Calculated properties

- amorphous SiO2 surface with a free OH density of 1.4 nm⁻², one impact of a neutral 25 eV Kr atom, incident along the normal, aimed at a point 0.1 Å from the highest Si atom, on a line that passes 1.28 Å from O at the top and 1.96 Å from H 0.1 Å above the top, slab at 0 K, depths below the host's highest atom, negative above it: r²SCAN molecular dynamics (remark: one trajectory, not a mean; a learned potential made the glass) instantaneous depth of the bombarding particle 121.3 fs into the trajectory -0.56 Å, instantaneous depth of the bombarding particle 161.8 fs into the trajectory -0.85 Å, instantaneous depth of the bombarding particle 203.2 fs into the trajectory -1.19 Å, instantaneous depth of the bombarding particle 284 fs into the trajectory -1.98 Å, instantaneous depth of the bombarding particle 324.5 fs into the trajectory -2.41 Å
- bixbyite Y2O3, (Al(Y) + Al(Y)) complex, charge 0, on the Y site with 6 O at 2.25 to 2.33 Å and the Y site with 6 O at 2.28 Å, atom: O with 1 Al at 1.86 Å and 2 Y at 2.21 to 2.26 Å, 1.9 Å from the defect: r²SCAN ΔSCF (remark: such values missed their lab check) O 1s core-level binding energy shift from the defect-free crystal -0.45 eV, initial-state component of the oxygen 1s XPS chemical shift, referenced to the defect-free host -0.57 eV, screening contribution to the O 1s binding-energy shift with respect to the pristine crystal 0.12 eV
- zinc-blende InP (F-43m), Mg on In's site next to P on In's site, in its lowest form at each charge: hybrid DFT (HSE06) (remark: a charge isn't stable at this strain) formation energy change ΔE_form at the VBM for defect charge -1 and a +1.5% hydrostatic change in cell volume 90 meV, E_f(ε) − E_f(0) for charge state q = -1 with E_F at the VBM, biaxial strain ε = +2% in the (001) plane, most favorable orientation -39 meV
- one H sitting in an O vacancy of amorphous In-Si oxide having In:Si = 5:1, averaged over sites: HISS (remark: a learned potential made the glass; not checked against measurements; leaves out levels buried in the valence band, so may be too shallow; some of its traps are shallow in r2SCAN, and may ionise in a larger cell) ε_def − E_CBM (occupied Kohn-Sham level), q = -1 -1.11 eV
- Cl_O defect in amorphous InGaZnO4 with a low mass density of 5.53 g cm⁻³, O site originally coordinated by Ga (1.86 Å), Zn (1.96 Å) and In (2.11 Å): hybrid DFT (HSE06) (remark: a learned potential made the glass; not checked against measurements; one site in one model) Fermi level, counted upwards from the conduction band minimum, at which the ion takes two electrons and parts into a neutral O vacancy and a distant ion (charge +1) 0.56 eV
- ordered Hf0.5Zr0.5O2 (Pc), S(O), polar orthorhombic phase, Hf and Zr in alternate (001) planes, charge +1, spin 1/2, on the O site with 2 Hf and 1 Zr at a mean 2.11 Å, about C1 symmetry, nucleus: O with 2 Hf at 2.05 to 2.26 Å and 1 Zr at 2.17 Å, 2.74 Å from the atom with the most spin: hybrid DFT (HSE06) (remark: this charge is never the stable one) p-orbital spin population in the atom's PAW sphere 0.092 electrons
- C (Fd-3m), N on C's site next to N on C's site, charge +1, spin 1/2, about D3d symmetry, nucleus: N with 3 C at 1.48 Å, part of the defect and with the most spin, mean of 2 alike: hybrid DFT (HSE06) p-orbital spin population in the atom's PAW sphere 0.328 electrons
- In-Ga-O in the amorphous phase (In:Ga at. ratio 1:2), O atom (bonded to 1 In and 2 Ga; 3.39 Å from the defect) at an O vacancy holding one H (charge +1; as H on metal; the missing O was bonded to 1 In and 3 Ga; nearest metals Ga at 1.9 Å, Ga at 1.9 Å, Ga at 2.4 Å, In at 2.7 Å and Ga at 3.2 Å): HSE06 on r²SCAN geometries (remark: such values missed their lab check; a learned potential made the glass) nuclear quadrupole coupling constant C_Q of ¹⁷O 5.90 MHz
- amorphous In2O3, one He atom, at one cell's lowest site, centred 2.18 Å from the nearest atom of the undisturbed glass, closest contact He to O 2.28 Å: r²SCAN+rVV10 (remark: not checked against measurements; a learned potential made the glass) solution energy (relative to the free gas, negative if bound) 0.48 eV, zero-point energy correction to the solution energy 0.07 eV
- bare alpha-Al2O3(0001), reaction Al* + 3 HCl(g) + PEt3(g) → Al vacancy holding 3 H + AlCl3(PEt3)(g) at a top Al atom (originally bonded to 3 O), surface unit cell of 1.37 nm²: HSE06-D3(BJ)//r²SCAN+rVV10 (remark: not checked against measurements) overall reaction energy per removed atom -3.06 eV
- H-decorated V_Si near the SiO2/polar-face 4H-SiC interface, 0.7 Å deep in 4H-SiC, interface 1, Si-face (0001) 4H-SiC/SiO2: hybrid DFT (HSE06) (remark: one site in one model) net magnetic moment (spin only) in charge state -2 1 μ_B, d(H–C), shortest bond of the H atom, q = -2 1.102 Å, Q(H) from IAO analysis, charge state -2 0.22 e, Hirshfeld spin on the main spin-bearing atom, C, q = -2 0.54 μ_B
- layer of C atoms on the Al-terminated (110) facet of D0₂₃-type ZrAl3, 1.47 nm² surface supercell: rev-vdW-DF2 (remark: not checked against measurements; the surface itself rearranges; at best metastable in rev-vdW-DF2) average formation energy per adsorbed species at 10.2 per square nanometre, relative to CH4 and H2 in the gas phase 1.79 eV
- In-Zn-O in the amorphous phase (In:Zn at. ratio 1:5), Zn atom (neighbours O at 1.95, 1.97 and 1.98 Å; H at 1.66 Å; nearest metal Zn at 2.92 Å; 1.66 Å from the defect) at an O vacancy with one H 2.6 Å away (charge +1; as H on metal; the missing O was bonded to 1 In and 3 Zn; the metals nearest to the vacant site are Zn at 2.4 Å, Zn at 2.6 Å, Zn at 2.7 Å, In at 2.9 Å and Zn at 3.1 Å): DFT (r2SCAN) (remark: not checked against measurements; a learned potential made the glass; includes a lasting rearrangement of the glass; without the cell's charged background, about 0.2 eV higher per unit of positive charge; with the core hole its sign may differ) Zn 1s BE shift (initial state only) vs. mean Zn BE of the defect-free film 0.81 eV, initial-state Zn 1s core-level shift (CLS) from the same atom's binding energy in the pristine structure 0.60 eV
- diamond cubic Si, (C(i) + Al(Si)) complex, net magnetization 1 μB (q = 0), 0 μB (q = -1), metastable geometry for q = 0: hybrid DFT (HSE06) (remark: such values missed their lab check) luminescence band width at 0 K for capture of an electron by the defect with charge 0 0.13 eV, FWHM at 0 K of the luminescence from hole capture by a centre of charge -1 0.13 eV
- ruthenium(0001) carrying a quarter monolayer of oxygen in hcp hollows, (2×2), band of the C-C stretch of CH bonded to two C and Ru (the 3rd highest in wavenumber of 3 such; 3 modes per cell) at the reacting site after the step RuCp2 → C10H9Ru* + H* (RuCp2 dissociates at a C-H bond of a ring), 1.0 nm² supercell: DFT-PBEsol (remark: not checked against measurements; the product may have lower forms) integrated IR absorption intensity per cell, polarised along the surface normal 5.4 km/mol
- reaction Sc(Me-amd)Cp2(g) + 25/4 [AlH(CH3)2]2(g) → Al3Sc(s) + 2 AlCp(g) + 15/2 Al(CH3)3(g) + C2H4(g) + 2 HCN(g) + 13/2 H2(g) + 5/2 CH4(g), Me-amd: N,N'-dimethylacetamidinate: ωB97M-V with measured sublimation enthalpies and rev-vdW-DF2's formation energy of the solid (remark: this method missed its lab check) ΔH_298K for the reaction 9.40 eV
- CH3CH(CH3)OH* → CH3CH(CH3)O* + H* on Mo(110) precovered with 5.3 Br/nm², 1.12 nm² surface supercell: r²SCAN+rVV10//rev-vdW-DF2 (remark: the same calculation in rev-vdW-DF2 missed its lab check on clean surfaces' barriers) transition-state energy relative to that on the clean surface, both referenced to the gas phase 0.48 eV
- single Ag atom adsorbed at the B step edge (triangular microfacet) of Ti(0001): r²SCAN+rVV10 (remark: this method missed its lab check on barriers; the program warned about an electronic state) terrace hopping barrier, upper terrace 0.068 eV, Ehrlich–Schwöbel barrier via hopping (saddle-point energy at the step minus that on the terrace) 0.516 eV, saddle-point energy for step descent by exchange relative to the terrace-diffusion saddle point 0.273 eV
- c-CH2CH2CH2CH2CH2CH2 on Ti5Si3(0001) with mixed Si/Ti termination: rev-vdW-DF2 (remark: the program warned about an electronic state) change in zero-point vibrational energy (ZPVE) upon adsorption -0.05 eV, net Bader charge of the adsorbate -0.04 e, work function shift on adsorption at 1 adsorbate per 1.44 nm² -0.61 eV, highest-frequency harmonic mode of the adsorbate 2982 1/cm
- GeSe2 (amorphous), one triplet O2 molecule, single-cell bottleneck, center-to-nearest-atom distance 2.06 Å in the pristine glass, closest approach 2.94 Å between O and Se: PBE0-D3(BJ) on r²SCAN+rVV10 geometries (remark: not checked against measurements; a learned potential made the glass; the search can miss sites where the gas takes an electron or reacts) activation energy of permeability (peak of the lowest-barrier path across the glass, gas-phase reference) 0.56 eV, activation energy for diffusion, from the most stable site to the top of the easiest path through the glass 0.70 eV
- gaseous ScH(iPr)2, name: hydridodiisopropylscandium: ωB97X-D3(BJ) Sc partial atomic charge (Hirshfeld) 0.44 e, Hirshfeld net atomic charge of the lone H substituent at the central Sc -0.27 e, Hirshfeld charge on each isopropyl ligand -0.09 e
- 3C-SiC (F-43m), Co(Si), 3C polytype, charge 0, spin 1/2, about Cs symmetry, nucleus: Si with 4 C at 1.87 to 1.89 Å, 3.13 Å from the atom with the most spin, mean of 2 alike: hybrid DFT (HSE06) (remark: the isotropic part lacks core polarization) ²⁹Si HFC A_xx (principal value of smallest magnitude) -22.2 MHz, intermediate-magnitude principal value of the ²⁹Si hyperfine tensor -23.0 MHz, largest-magnitude principal value of the ²⁹Si hyperfine tensor -27.5 MHz
- substrate-free HfO2 film 5 cation layers thick, cut parallel to the (111) plane of the non-polar Pbcn crystal, ε_∥ = +3% (biaxial), both faces clean, (hkl) in the 4.9 × 5.7 × 5.2 Å setting: r²SCAN on r²SCAN+rVV10 geometries (remark: not checked against measurements; it may have no barrier to the lower form; only metastable) specific surface energy (mean of both faces, relative to the equally strained crystal) 1.46 J m-2, E_rel (ref. bulk m-phase, P21/c, at zero strain) 616.8 meV per cation, absolute difference in E_vac between the top and bottom surfaces 0.00 eV
- rhombohedral LaAlO3 (R-3c), (N(O) + Mg(Al)) complex, ground-state configuration in each charge state: hybrid DFT (HSE06) (remark: rough, as the host's stress is far from linear; the supercell may bias an open shell's anisotropy; not checked against measurements) change in formation energy per unit tensile biaxial strain in the (001) plane for charge state +3 with the Fermi level at the valence band maximum -244 meV/%, minimum ∂E_form/∂ε over orientations, uniaxial tension along [100] with lateral relaxation, charge state +3, Fermi level at E_v -181 meV/%, formation energy change per unit tensile strain under [100] uniaxial stress, highest value over orientations, q = +3, E_F at the valence band maximum 163 meV/%